r²SCAN run on alpha-quartz SiO2 (P3221), Hf on Si's site next to a vacancy of Si, charge 0 finished: net atomic charge from Bader analysis for one O atom 3.9 Å from the center of the defect = -1.61 e, net atomic charge from Bader analysis for one Si atom 4.0 Å from the center of the defect = 3.23 e